Calculated properties

Cs2AuBr (space group R-3m) by B1WC -> calculated smallest direct gap 4.014 eV
Al2B3N5 (space group I-4m2), +1% biaxial strain in the (100) plane by HSE06 -> calculated smallest direct gap 4.591 eV, energy relative to the unstrained cell 3.466 meV/atom, mean in-plane stress, positive in tension 7.608 GPa
Sn4TiS4Se6 (space group P3m1), +2.25% biaxial strain in the (0001) plane, other dimensions held by HISS -> calculated smallest direct gap 1.604 eV
ordered Zn0.5Hg0.5TiO3 (space group R3), -1.2% uniaxial strain along [0001] by HSEsol -> calculated smallest direct gap 4.024 eV
ordered SnS0.25Se0.25Te0.5 (space group R3m), +1.2% biaxial strain in the (11-20) plane by revPBE0 -> calculated smallest direct gap 1.125 eV, energy relative to the unstrained cell 1.429 meV/atom, mean in-plane stress, positive in tension 0.628 GPa
LiRhS2 (space group P-3m1), +4.5% shear strain between [0001] and [1-100] by r²SCAN+D3(BJ) -> calculated smallest direct gap 1.316 eV
BeZn3Se2STe (space group Cm) by PBEsol -> calculated smallest direct gap 1.393 eV
B3As2Sb (space group I-4m2), -1% biaxial strain in the (001) plane by evGW0@r²SCAN -> calculated smallest direct gap 1.666 eV